r²SCAN+rVV10 predicts that NaLi3Zn2Cl8 (space group P1) has a net magnetization of 0.00 Bohr magnetons per atom.

r2SCAN gives Tl<sub>2</sub>Ti<sub>4</sub>O<sub>9</sub> (space group C2/m) a net magnetization of 0.00 Bohr magnetons per atom.

r²SCAN+rVV10 predicts that La4Bi2S9 (space group Pnma) has a net magnetization of 0.00 Bohr magnetons per atom.

r2SCAN predicts that LiBiSe<sub>2</sub> (space group R-3m) has a net magnetization of 0.00 Bohr magnetons per atom.

PBEsol predicts that Li<sub>2</sub>CaMg<sub>2</sub>Tl<sub>5</sub> (space group P4/mmm) has a net magnetization of 0.00 Bohr magnetons per atom.

r2SCAN gives PtCuAl<sub>2</sub> (space group Fm-3m) a net magnetization of 0.00 Bohr magnetons per atom.

HSE06+D3 predicts that Rb5(NO2)(OH)4 (space group P1) has a net magnetization of 0.00 Bohr magnetons per atom.

r2SCAN gives SrLuReH6 (space group F-43m) a net magnetization of 0.00 Bohr magnetons per atom.

r2SCAN gives HfTaSb (space group I4/mmm) a net magnetization of 0.00 Bohr magnetons per atom.

r²SCAN+rVV10 gives BaRhH<sub>2</sub> (space group P4/mmm) a net magnetization of 0.00 Bohr magnetons per atom.

r2SCAN gives NaBa<sub>2</sub>Pt (space group R-3m) a net magnetization of 0.00 Bohr magnetons per atom.

r²SCAN+rVV10 predicts that InP<sub>3</sub> (space group R-3m) has a net magnetization of 0.00 Bohr magnetons per atom.

r2SCAN gives LiCa<sub>3</sub>NbN<sub>4</sub> (space group P-1) a net magnetization of 0.00 Bohr magnetons per atom.

PBEsol predicts that Sc<sub>2</sub>HfSe<sub>4</sub> (space group C2/m) has a net magnetization of 0.00 Bohr magnetons per atom.

r2SCAN gives MgRhBi (space group F-43m) a net magnetization of 0.00 Bohr magnetons per atom.

r²SCAN+rVV10 predicts that BaSn2P2 (space group R-3m) has a net magnetization of 0.00 Bohr magnetons per atom.

r2SCAN predicts that Ti<sub>3</sub>Ni<sub>16</sub>Ru<sub>4</sub>P<sub>6</sub> (space group I4mm) has a net magnetization of 0.00 Bohr magnetons per atom.

r2SCAN gives LaAgO<sub>3</sub> (space group Pnma) a net magnetization of 0.00 Bohr magnetons per atom.

r2SCAN gives YNi<sub>2</sub>SiP (space group I4mm) a net magnetization of 0.00 Bohr magnetons per atom.

HSE06 gives RbBiOSe (space group P4/nmm) a net magnetization of 0.00 Bohr magnetons per atom.

r2SCAN gives KZn₂O(BO₃) (space group R3) a net magnetization of 0.00 Bohr magnetons per atom.

r2SCAN gives TiCu<sub>2</sub>Zn (space group Fm-3m) a net magnetization of 0.00 Bohr magnetons per atom.

r2SCAN gives NaY<sub>2</sub>PS<sub>2</sub> (space group P-3m1) a net magnetization of 0.00 Bohr magnetons per atom.

r²SCAN+rVV10 gives Ca2Ag2I (space group R-3m) a net magnetization of 0.00 Bohr magnetons per atom.